Relaxed structures from a DFT study of interstitial C near the interface of amorphous HfO2 on amorphous InGaZn4O7

They can include metastable forms and reference structures, such as a clean host or a free molecule. Learned potentials proposed many of the starting structures, and made any amorphous part.

A periodic cell (CGa11Hf40In11O157Zn44, charge +2), relaxed in r2SCAN:
264
Lattice="11 0 0 0 11 0 0 0 26.5684" pbc="T T T"
O 4.944 2.787 0.009
O 4.351 8.749 0.059
O 2.937 6.571 0.598
O 10.97 7.205 0.593
In 1.411 2.662 0.799
O 6.764 8.93 0.901
O 9.745 9.533 0.967
Zn 7.326 7.099 1.121
Zn 0.122 10.878 1.073
O 5.446 0.118 1.339
Zn 2.83 8.464 1.316
O 1.306 4.607 1.448
O 6.138 5.555 1.369
Zn 5.987 1.983 1.464
In 7.943 10.533 1.537
Zn 3.517 0.373 1.578
Zn 4.359 6.054 1.887
O 10.848 1.678 1.982
O 1.799 9.998 1.979
O 7.829 1.512 2.114
Zn 10.187 7.958 2.229
O 2.633 1.942 2.354
Zn 5.491 9.284 2.426
O 8.894 4.183 2.59
Ga 9.263 2.418 2.702
Zn 6.917 4.465 2.749
O 4.229 7.878 2.742
O 8.435 7.219 2.844
O 5.537 3.172 2.911
Zn 1.513 5.248 3.212
O 4.012 10.627 3.508
O 3.472 5.484 3.611
O 7.039 9.997 3.558
Zn 0.902 1.959 3.65
O 0.107 6.487 3.718
In 3.699 3.191 3.756
Ga 2.316 10.109 3.825
O 10.275 9.132 3.972
In 9.104 5.632 4.094
Zn 8.204 8.638 4.318
Zn 5.648 0.161 4.416
O 1.691 3.57 4.38
Ga 3.757 7.186 4.422
O 9.836 1.9 4.454
O 2.184 8.372 4.542
O 7.187 4.802 4.704
Zn 10.027 10.953 4.678
O 1.175 0.32 4.811
Ga 0.415 7.904 4.869
O 4.865 1.944 5.141
Zn 6.273 3.248 5.388
O 5.117 7.372 5.616
Zn 0.971 4.592 5.931
O 9.954 4.943 5.914
O 7.968 7.442 5.877
Zn 9.497 3.017 6.091
Zn 6.436 5.968 6.107
O 8.883 10.416 6.132
C 3.783 9.37 6.194
O 6.072 10.698 6.352
Ga 1.191 1.15 6.532
O 2.148 5.978 6.491
Zn 6.408 8.678 6.512
O 10.952 7.866 6.621
O 7.693 2.402 6.739
Zn 4.615 1.069 6.829
O 0.475 2.835 6.853
O 5.276 4.451 6.86
Ga 7.668 0.509 6.961
O 3.448 8.909 7.181
O 2.792 0.601 7.264
In 9.334 6.565 7.361
Zn 10.118 9.524 7.4
Zn 3.632 5.244 7.493
O 0.069 0.234 7.678
Zn 1.541 7.208 7.945
O 7.588 5.452 7.992
In 6.504 3.579 8.405
O 6.367 8.266 8.404
O 5.115 1.931 8.499
Zn 0.641 3.863 8.647
O 10.843 5.69 8.681
Ga 2.457 10.451 8.732
O 7.622 0.239 8.768
O 9.344 8.369 8.802
O 1.351 9.008 8.84
O 2.58 4.077 8.916
O 3.404 6.822 8.937
Zn 3.311 2.359 9.328
Ga 0.113 0.993 9.367
Zn 4.607 8.296 9.412
O 4.087 10.188 9.645
Zn 5.672 0.499 9.673
In 6.724 6.398 9.654
O 1.935 0.888 9.833
O 10.579 2.663 9.753
In 7.656 9.317 9.867
O 5.334 4.82 10.029
O 7.344 3.083 10.388
Ga 10.325 5.904 10.444
In 10.876 8.967 10.389
O 10.06 10.921 10.382
Zn 8.22 1.315 10.454
In 3.304 5.449 10.509
O 8.469 6.103 10.848
O 6.017 7.96 10.868
O 4.102 2.016 11.096
O 0.542 7.123 11.062
O 6.852 10.963 11.125
Zn 5.605 3.306 11.414
O 8.932 8.893 11.547
Zn 8.44 4.232 11.601
In 3.349 10.954 11.635
Zn 10.777 2.609 11.748
O 10.44 4.536 11.688
O 1.588 9.779 11.884
O 2.279 4.547 12.094
O 3.72 6.848 12.152
Zn 2.074 7.931 12.158
O 9.071 1.609 12.298
Zn 9.416 10.659 12.302
Zn 2.744 2.637 12.439
Zn 8.327 7.363 12.55
Ga 5.167 7.927 12.612
O 4.738 9.723 12.631
O 1.006 1.794 12.966
Zn 6.395 10.771 13.004
Zn 0.54 5.436 13.082
O 5.133 3.998 13.176
O 6.583 7.022 13.414
O 3.7 0.92 13.521
O 8.173 4.094 13.522
Zn 3.47 5.112 13.633
Zn 1.046 10.862 13.722
O 6.537 1.619 13.8
O 9.591 6.626 13.839
O 1.4 7.098 13.761
Ga 8.273 2.271 13.893
O 10.23 9.954 13.903
Zn 6.48 5.085 13.95
Zn 10.755 8.095 14.346
O 7.197 9.587 14.322
O 2.948 3.195 14.409
O 10.924 4.229 14.615
Hf 4.806 2.236 14.711
O 4.553 8.188 14.73
Zn 4.101 10.244 14.665
O 2.194 9.708 14.862
Hf 1.134 2.67 15.002
O 9.336 1.505 15.187
Hf 9.267 5.225 15.3
Hf 2.598 7.698 15.394
Hf 8.788 10.286 15.428
O 3.104 5.74 15.457
Hf 6.547 7.835 15.542
O 0.991 0.835 15.629
O 7.258 5.87 15.593
O 4.782 0.678 16.043
O 5.095 3.762 16.062
O 0.672 7.901 16.147
O 8.516 8.298 16.107
O 8.176 3.719 16.185
O 7.573 0.434 16.585
O 10.285 9.95 16.702
O 1.84 3.291 16.82
Hf 1.341 10.237 16.883
O 5.398 6.564 17.017
O 5.915 9.091 17.04
Hf 3.375 4.637 17.146
O 9.787 5.966 17.069
O 2.943 8.767 17.147
Hf 8.75 2.065 17.223
Hf 6.601 4.708 17.354
Hf 10.17 7.941 17.501
Hf 5.861 0.059 17.684
O 10.256 3.479 18.049
O 1.952 0.656 18.119
Hf 4.487 7.929 18.177
O 10.159 1.001 18.312
O 7.267 2.87 18.332
O 2.97 6.241 18.349
Hf 0.916 2.271 18.516
O 4.9 4.293 18.505
O 7.698 5.843 18.736
O 0.487 9.241 18.668
O 8.796 8.638 18.905
O 4.712 9.893 18.984
O 7.47 0.271 19.055
O 5.125 1.509 19.236
O 2.316 3.81 19.216
Hf 9.593 5.086 19.15
O 0.179 6.636 19.178
Hf 9.329 10.593 19.57
O 5.59 7.364 19.829
Hf 4.196 3.261 20.088
Hf 1.806 5.676 20.067
Hf 7.652 7.587 20.195
Hf 7.204 1.999 20.327
O 8.646 3.63 20.385
O 0.612 2.007 20.522
Hf 1.139 8.896 20.474
Hf 4.4 0.005 20.585
O 2.694 7.548 20.685
O 2.434 10.391 20.687
O 10.927 4.649 20.777
O 8.973 1.123 20.862
O 8.975 6.361 20.928
O 10.845 10.382 21.041
O 5.899 3.446 21.128
O 3.367 1.728 21.178
O 3.527 4.967 21.254
O 8.343 9.471 21.254
O 6.179 0.535 21.501
Hf 9.989 2.752 21.567
Hf 4.686 7.333 21.682
O 4.809 9.395 21.81
Hf 1.623 0.856 21.898
O 6.758 7.843 22.101
O 10.949 7.945 22.054
O 1.373 5.893 22.363
Hf 10.19 5.891 22.451
Hf 6.728 9.899 22.557
O 7.856 2.563 22.686
O 5.651 5.875 22.785
O 1.652 3.077 22.879
Hf 9.954 9.889 22.872
O 10.86 1.123 23.041
Hf 6.489 4.06 22.997
O 1.436 9.728 23.002
Hf 2.842 4.554 23.148
O 10.275 3.941 23.245
O 3.568 7.512 23.383
O 8.248 5.483 23.455
Hf 1.522 7.684 23.472
O 8.287 10.911 23.456
O 4.56 3.476 23.673
O 2.613 0.87 23.759
O 8.832 8.303 23.807
Hf 7.121 7.083 24.12
O 6.099 8.933 24.415
O 5.652 0.754 24.462
Hf 0.389 2.556 24.519
O 10.95 6.773 24.541
Hf 7.759 1.481 24.594
O 2.45 5.771 24.786
O 10.712 9.781 24.824
Zn 9.041 4.21 24.948
Hf 4.036 1.948 24.979
O 7.097 3.559 24.997
Hf 1.773 10.484 24.954
O 9.481 2.167 25.187
O 2.077 8.5 25.324
O 5.612 6.221 25.357
Hf 3.92 7.247 25.418
O 2.273 3.026 25.472
Hf 9.828 8.162 25.685
O 10.902 4.203 25.787
O 8.213 6.984 25.939
Hf 5.634 10.238 25.986
O 3.516 0.165 26.062
O 7.492 0.182 26.14
O 0.816 0.918 26.092
Zn 5.878 4.472 26.264
Hf 1.065 5.748 26.356

A periodic cell (CGa11Hf40In11O157Zn44, charge +2), relaxed in r2SCAN:
264
Lattice="11 0 0 0 11 0 0 0 26.5684" pbc="T T T"
O 4.864 2.831 0.06
O 4.298 8.749 0.15
O 10.918 7.203 0.585
O 2.889 6.582 0.656
In 1.41 2.632 0.754
O 6.704 8.932 0.96
O 9.726 9.556 0.96
Zn 7.28 7.089 1.133
Zn 0.188 10.818 1.146
O 5.435 0.169 1.328
O 1.289 4.567 1.402
O 6.129 5.504 1.417
Zn 5.924 2.024 1.497
Zn 2.845 8.417 1.546
In 7.908 10.549 1.546
Zn 3.479 0.254 1.61
O 10.808 1.672 1.94
Zn 4.356 6.039 1.938
O 7.803 1.571 2.013
O 1.826 10.005 2.101
Zn 10.091 7.981 2.207
O 2.63 1.901 2.296
Zn 5.488 9.179 2.521
Ga 9.241 2.451 2.633
O 8.917 4.234 2.591
Zn 6.964 4.42 2.771
O 8.352 7.26 2.817
O 4.247 7.758 2.903
O 5.569 3.142 3.075
Zn 1.423 5.247 3.152
O 4.082 10.499 3.478
Zn 0.866 1.932 3.554
O 3.413 5.373 3.572
O 7.042 10.042 3.583
In 3.594 3.192 3.67
O 0.046 6.501 3.655
O 10.199 9.153 3.964
In 9.089 5.732 4.11
Ga 2.426 10.08 4.106
O 1.567 3.558 4.263
Zn 5.622 0.19 4.388
O 9.658 1.914 4.427
O 2.128 8.24 4.416
Zn 8.134 8.663 4.426
Ga 3.593 6.984 4.609
Zn 9.904 10.984 4.624
O 1.036 0.379 4.742
O 7.35 4.546 4.832
Ga 0.361 7.927 4.787
O 4.598 1.884 5.116
Zn 6.012 3.217 5.292
Zn 8.893 3.235 5.699
O 8.232 7.129 5.659
O 5.107 7.208 5.657
Zn 1.027 4.546 5.875
O 10.037 4.819 5.896
Zn 6.551 5.939 6.105
O 8.745 10.316 6.053
O 2.326 6.024 6.218
C 2.977 10.1 6.195
Ga 1.067 1.208 6.411
O 5.876 10.697 6.364
O 0.033 7.865 6.587
O 7.449 2.299 6.701
Zn 5.619 8.737 6.681
O 5.258 4.392 6.83
Ga 7.555 0.409 6.911
Zn 4.626 1.209 6.862
O 3.401 9.162 6.889
O 2.739 0.214 6.978
O 1.14 2.889 6.981
In 9.426 6.473 7.31
Zn 10.061 9.502 7.281
O 10.921 0.302 7.516
Zn 3.668 5.279 7.466
Zn 1.76 7.377 7.673
O 7.591 5.431 7.946
In 6.487 3.569 8.373
O 6.267 8.251 8.414
O 5.009 1.938 8.549
Zn 0.672 3.861 8.638
O 7.56 0.216 8.729
O 10.816 5.625 8.671
O 9.298 8.365 8.711
O 3.417 6.871 8.767
O 1.339 9.027 8.782
Ga 2.562 10.337 8.808
O 2.6 4.208 8.994
Ga 0.115 0.992 9.227
Zn 3.256 2.468 9.374
O 1.967 0.938 9.516
In 6.775 6.414 9.611
Zn 5.702 0.521 9.675
O 10.588 2.643 9.719
Zn 4.579 8.233 9.652
O 4.147 10.185 9.739
In 7.639 9.329 9.838
O 5.341 4.885 10.033
In 10.795 8.931 10.238
O 10.09 10.932 10.294
Zn 8.26 1.325 10.429
O 7.329 3.079 10.358
Ga 10.368 5.886 10.429
In 3.297 5.581 10.475
O 8.512 6.076 10.82
O 6.24 7.994 10.914
O 0.542 7.166 11.016
O 6.894 0.012 11.122
O 4.05 2.076 11.128
Zn 5.589 3.372 11.396
O 8.978 8.911 11.498
Zn 8.486 4.22 11.569
O 3.756 7.361 11.585
In 3.46 0.007 11.709
Zn 10.803 2.588 11.699
O 10.526 4.531 11.677
O 1.636 9.964 11.865
Zn 2.021 8.085 12.085
O 2.439 4.72 12.196
O 9.111 1.601 12.281
Zn 9.515 10.657 12.255
Zn 2.74 2.728 12.459
Zn 8.34 7.372 12.495
Ga 5.216 7.988 12.609
O 4.858 9.798 12.689
O 1.036 1.858 12.959
Zn 6.519 10.804 13.017
Zn 0.609 5.455 13.075
O 5.17 3.995 13.205
O 6.601 7.007 13.389
O 8.223 4.093 13.489
O 3.743 0.948 13.57
O 1.485 7.148 13.674
Zn 1.095 10.887 13.711
O 6.596 1.626 13.845
Zn 3.524 4.98 13.841
O 9.61 6.639 13.812
Ga 8.332 2.278 13.888
Zn 6.542 5.086 13.928
O 10.271 9.96 13.888
Zn 10.786 8.093 14.308
O 7.255 9.566 14.322
O 2.957 3.161 14.45
O 10.963 4.266 14.612
O 4.572 8.107 14.63
Hf 4.853 2.221 14.745
Zn 4.154 10.245 14.675
O 2.249 9.719 14.853
Hf 1.124 2.669 15.028
O 9.389 1.518 15.19
Hf 9.294 5.242 15.292
Hf 2.616 7.7 15.358
Hf 8.84 10.273 15.435
O 3.068 5.737 15.538
Hf 6.588 7.829 15.53
O 1.015 0.818 15.608
O 7.279 5.868 15.584
O 4.819 0.666 16.059
O 5.075 3.77 16.084
O 0.687 7.857 16.093
O 8.546 8.289 16.117
O 8.193 3.723 16.166
O 7.622 0.406 16.601
O 10.339 9.925 16.702
O 1.826 3.284 16.84
Hf 1.388 10.225 16.877
O 5.416 6.553 17.015
O 5.915 9.081 17.006
O 9.805 5.954 17.069
O 2.981 8.742 17.109
Hf 8.766 2.073 17.217
Hf 3.358 4.632 17.238
Hf 6.605 4.697 17.352
Hf 10.224 7.918 17.509
Hf 5.884 0.038 17.698
O 1.962 0.654 18.109
O 10.254 3.464 18.053
Hf 4.503 7.903 18.178
O 10.153 0.98 18.314
O 7.265 2.846 18.316
O 2.993 6.252 18.425
Hf 0.907 2.253 18.531
O 4.913 4.281 18.536
O 0.592 9.177 18.632
O 7.7 5.827 18.729
O 8.841 8.611 18.916
O 4.722 9.874 18.977
O 7.443 0.242 19.081
O 2.32 3.813 19.22
Hf 9.589 5.077 19.161
O 0.176 6.61 19.186
O 5.126 1.499 19.25
Hf 9.301 10.585 19.578
O 5.585 7.351 19.846
Hf 4.193 3.253 20.125
Hf 1.781 5.653 20.137
Hf 7.652 7.583 20.212
Hf 7.19 1.989 20.341
O 8.638 3.61 20.378
O 0.604 1.987 20.521
Hf 1.137 8.89 20.482
Hf 4.397 10.988 20.587
O 2.428 10.388 20.682
O 10.918 4.633 20.785
O 2.652 7.523 20.784
O 8.957 1.112 20.867
O 8.952 6.337 20.949
O 10.817 10.354 21.018
O 5.898 3.439 21.146
O 3.365 1.713 21.184
O 8.308 9.451 21.242
O 3.506 4.932 21.305
O 6.162 0.523 21.522
Hf 9.982 2.741 21.569
Hf 4.676 7.306 21.715
O 4.796 9.375 21.809
Hf 1.622 0.847 21.915
O 10.936 7.923 22.049
O 6.742 7.822 22.118
O 1.347 5.846 22.399
Hf 10.157 5.891 22.498
Hf 6.707 9.876 22.574
O 7.844 2.551 22.698
O 5.648 5.856 22.823
O 1.61 3.038 22.855
Hf 9.943 9.867 22.869
O 10.84 1.1 23.036
Hf 6.475 4.037 23.03
O 1.415 9.721 22.983
O 10.245 3.924 23.245
Hf 2.804 4.504 23.207
O 3.576 7.493 23.419
O 8.274 10.9 23.439
O 8.23 5.471 23.502
Hf 1.531 7.667 23.453
O 4.541 3.448 23.686
O 2.624 0.846 23.756
O 8.806 8.293 23.797
Hf 7.081 7.077 24.149
O 6.065 8.928 24.433
O 5.644 0.764 24.509
Hf 0.346 2.54 24.513
O 10.928 6.779 24.527
Hf 7.742 1.44 24.611
O 2.43 5.766 24.818
O 10.695 9.78 24.81
Hf 4.027 1.926 25.013
O 7.064 3.53 25.025
Zn 9.008 4.186 24.973
Hf 1.76 10.471 24.95
O 9.456 2.151 25.204
O 2.056 8.491 25.299
O 2.245 3.029 25.409
O 5.575 6.236 25.405
Hf 3.869 7.263 25.489
Hf 9.801 8.177 25.685
O 10.873 4.202 25.769
O 8.171 7.021 25.953
Hf 5.603 10.216 26.04
O 3.491 0.146 26.063
O 7.502 0.094 26.113
O 0.808 0.897 26.096
Zn 5.845 4.479 26.276
Hf 1.027 5.755 26.359

A periodic cell (CGa11Hf40In11O157Zn44, charge +2), relaxed in r2SCAN:
264
Lattice="11 0 0 0 11 0 0 0 26.5684" pbc="T T T"
O 4.389 8.66 0.094
O 2.928 6.547 0.591
O 10.958 7.186 0.573
In 1.385 2.661 0.75
O 6.795 8.983 0.844
O 9.708 9.55 0.902
Zn 0.105 10.89 1.007
Zn 7.336 7.116 1.093
Zn 2.756 8.444 1.238
O 6.143 5.569 1.334
Zn 5.904 1.833 1.368
O 5.167 0.008 1.463
O 1.314 4.599 1.453
O 1.797 10.03 1.469
In 7.966 10.551 1.534
Zn 4.361 6.053 1.808
Zn 3.29 0.184 1.925
O 10.755 1.7 1.949
Zn 10.179 8.002 2.182
O 7.722 1.462 2.281
Zn 5.513 9.204 2.348
O 2.539 1.948 2.37
O 8.833 4.215 2.6
Ga 9.182 2.442 2.705
O 5.436 3.158 2.691
Zn 6.856 4.405 2.718
O 8.427 7.3 2.792
O 4.213 7.885 2.77
Zn 1.506 5.26 3.206
O 6.997 9.97 3.545
Zn 0.827 2.064 3.584
O 3.532 5.426 3.572
In 3.681 3.191 3.681
O 0.124 6.54 3.675
O 10.334 9.213 3.925
O 3.905 10.8 3.856
In 9.016 5.718 4.101
Zn 5.747 0.289 4.291
O 1.675 3.616 4.393
Ga 4.015 7.019 4.386
Zn 8.135 8.653 4.367
O 9.747 1.956 4.463
Zn 9.992 0.012 4.638
O 7.094 4.83 4.667
Ga 0.318 7.928 4.832
O 1.018 0.605 4.93
O 2.354 7.955 4.957
O 4.896 2.053 5.101
Ga 2.635 10.725 5.077
Zn 6.253 3.342 5.462
O 5.292 7.367 5.598
O 8.259 7.232 5.68
C 2.652 8.933 5.808
Zn 0.922 4.61 5.924
O 9.948 4.948 5.867
Zn 9.41 3.084 6.069
O 8.84 10.414 6.083
Zn 6.6 6.018 6.198
O 5.978 10.788 6.321
O 0.018 7.938 6.608
Zn 5.907 8.867 6.61
Ga 1.013 1.329 6.651
O 2.099 5.827 6.709
Zn 4.649 1.244 6.816
O 7.657 2.408 6.773
O 2.771 0.54 6.938
Ga 7.639 0.503 6.938
O 5.324 4.485 6.941
O 3.205 8.71 6.89
O 0.37 2.964 6.981
In 9.428 6.568 7.351
Zn 10.081 9.547 7.364
Zn 3.659 5.186 7.574
O 0.024 0.247 7.726
O 7.636 5.481 7.994
Zn 1.654 7.223 7.986
O 6.38 8.266 8.357
O 5.105 1.952 8.521
In 6.543 3.588 8.455
Ga 2.559 10.368 8.53
O 7.622 0.22 8.742
Zn 0.665 3.935 8.738
O 10.812 5.704 8.737
O 9.363 8.391 8.784
O 1.398 9.002 8.841
O 2.606 4.081 9.023
O 3.474 6.808 8.991
Ga 0.19 0.981 9.427
Zn 3.343 2.385 9.394
Zn 4.632 8.286 9.418
O 4.15 10.181 9.514
Zn 5.716 0.48 9.631
O 2.047 0.844 9.615
In 6.747 6.394 9.662
O 10.676 2.651 9.826
In 7.674 9.306 9.859
O 5.382 4.805 10.074
O 7.384 3.065 10.4
In 10.903 8.977 10.365
O 10.096 10.929 10.41
Zn 8.264 1.3 10.464
Ga 10.319 5.937 10.493
In 3.352 5.451 10.573
O 8.465 6.109 10.881
O 6.052 7.968 10.852
O 4.129 1.993 11.125
O 0.558 7.151 11.075
O 6.88 10.967 11.108
Zn 5.649 3.279 11.453
O 8.952 8.887 11.533
Zn 8.454 4.241 11.631
In 3.387 10.945 11.584
O 10.452 4.56 11.722
Zn 10.781 2.631 11.8
O 1.621 9.811 11.858
O 2.302 4.545 12.14
O 3.733 6.872 12.162
Zn 2.086 7.958 12.172
O 9.083 1.607 12.319
Zn 9.425 10.65 12.308
Zn 2.771 2.625 12.472
Zn 8.338 7.386 12.581
Ga 5.187 7.933 12.618
O 4.765 9.724 12.574
O 1.029 1.792 12.97
Zn 6.404 10.781 12.991
Zn 0.565 5.445 13.114
O 5.144 3.998 13.187
O 6.588 7.016 13.418
O 3.721 0.902 13.512
O 8.179 4.096 13.541
Zn 3.489 5.098 13.668
Zn 1.066 10.867 13.718
O 6.546 1.624 13.788
O 1.411 7.117 13.768
Ga 8.283 2.275 13.912
O 9.594 6.64 13.871
O 10.248 9.958 13.895
Zn 6.49 5.081 13.982
O 7.219 9.582 14.287
O 2.963 3.176 14.433
Zn 10.768 8.106 14.366
O 10.928 4.239 14.626
Hf 4.818 2.229 14.726
O 4.56 8.214 14.713
Zn 4.099 10.248 14.657
O 2.194 9.704 14.86
Hf 1.134 2.674 15.01
O 9.357 1.516 15.198
Hf 9.282 5.237 15.338
Hf 2.602 7.706 15.414
Hf 8.789 10.305 15.411
O 3.113 5.748 15.459
Hf 6.549 7.842 15.548
O 1.008 0.84 15.623
O 7.274 5.882 15.611
O 4.777 0.677 16.047
O 5.106 3.764 16.06
O 8.507 8.321 16.121
O 8.188 3.726 16.199
O 0.682 7.889 16.166
O 7.557 0.453 16.544
O 10.3 9.956 16.651
O 1.824 3.313 16.817
Hf 1.352 10.26 16.89
O 5.395 6.575 17.01
O 5.913 9.101 17.028
O 9.813 5.991 17.104
Hf 8.738 2.063 17.242
Hf 3.38 4.638 17.153
O 2.946 8.787 17.159
Hf 6.608 4.719 17.377
Hf 10.158 7.983 17.5
Hf 5.866 0.068 17.683
O 1.97 0.686 18.108
O 10.241 3.494 18.073
Hf 4.491 7.93 18.184
O 10.176 1.003 18.285
O 7.261 2.891 18.342
O 2.975 6.248 18.33
Hf 0.913 2.29 18.508
O 4.896 4.293 18.51
O 7.697 5.847 18.738
O 0.435 9.32 18.652
O 8.791 8.672 18.921
O 7.507 0.317 19.008
O 4.733 9.889 18.976
O 5.107 1.507 19.214
O 2.32 3.815 19.204
Hf 9.582 5.114 19.173
O 0.219 6.746 19.247
Hf 9.353 10.616 19.577
O 5.623 7.402 19.829
Hf 4.188 3.244 20.088
Hf 1.823 5.678 20.078
Hf 7.211 2.014 20.326
Hf 7.662 7.662 20.252
O 8.645 3.657 20.4
Hf 1.104 8.829 20.426
O 0.619 2.003 20.503
O 2.726 7.56 20.644
O 2.412 10.341 20.626
Hf 4.374 10.994 20.565
O 8.986 1.144 20.848
O 10.938 4.668 20.76
O 8.975 6.398 20.935
O 10.869 10.367 21.046
O 5.897 3.448 21.105
O 3.345 1.694 21.182
O 3.537 4.975 21.226
O 8.342 9.526 21.285
O 6.177 0.532 21.44
Hf 10.015 2.765 21.562
Hf 4.69 7.372 21.669
Hf 1.586 0.782 21.853
O 4.755 9.437 21.852
O 6.734 7.941 22.132
O 10.946 7.972 22.065
O 1.387 5.925 22.335
Hf 10.198 5.903 22.46
Hf 6.647 9.996 22.646
O 7.833 2.546 22.672
O 5.698 5.898 22.703
O 1.648 3.162 22.842
Hf 9.918 9.893 22.862
O 10.817 1.14 22.964
Hf 6.509 4.079 22.969
O 1.524 9.735 23.021
Hf 2.867 4.589 23.135
O 10.279 3.951 23.232
O 8.26 5.492 23.438
O 3.57 7.445 23.36
Hf 1.53 7.702 23.468
O 4.588 3.475 23.609
O 8.28 10.89 23.55
O 2.402 0.975 23.777
O 8.836 8.284 23.793
Hf 7.118 7.083 24.094
O 5.688 0.644 24.263
Hf 0.473 2.496 24.464
O 10.951 6.741 24.519
O 6.05 8.902 24.463
Hf 7.745 1.523 24.605
O 2.455 5.749 24.792
O 10.729 9.746 24.798
Hf 4.043 1.901 24.858
Zn 9.098 4.172 24.919
O 7.136 3.584 24.971
Hf 1.798 10.46 25
O 9.51 2.135 25.129
O 5.606 6.153 25.293
O 2.101 8.444 25.308
Hf 3.935 7.217 25.396
O 2.352 3.011 25.463
Hf 9.831 8.137 25.656
O 3.622 0.066 25.813
O 10.967 4.136 25.777
O 8.198 6.988 25.918
O 0.807 0.958 26.035
Hf 5.556 10.228 25.988
Zn 5.884 4.427 26.25
O 7.267 0.426 26.29
Hf 1.069 5.729 26.343
O 5.011 2.683 26.423
